{"formula": "the reaction SiH2Cl2* → SiHCl2* + H* on Si-terminated CoSi2(111) precovered with 2.7 Me-amd per nm²", "case": "1.49 nm² cell, Me-amd: N,N'-dimethylacetamidinate", "xc": "harmonic transition-state theory on rev-vdW-DF2", "remark": "this method missed its lab check on clean surfaces' barriers; the layer rearranges into a lower form than its reference; the layer has a lower arrangement that the search missed", "log10 of the site-normalized backward rate constant in s⁻¹ at unit coverages, 300 °C": 6.2}
{"formula": "the reaction SiH3Cl* → SiH3* + Cl* on Ni/Si-terminated NiSi(111) precovered with 0.6 iPr-dad per nm²", "case": "1.54 nm² cell, iPr-dad: 1,4-diisopropyl-1,4-diazabutadiene", "xc": "harmonic transition-state theory on rev-vdW-DF2", "remark": "this method missed its lab check on clean surfaces' barriers; the saddle is mainly another motion than the bond's breaking; further bonds break past the saddle", "log10 of the site-normalized backward rate constant in s⁻¹ at unit coverages, 300 °C": -1.7, "log10 γ (reaction probability per gas-phase collision with the surface, no blocking by the layer, 300 °C)": -1.7}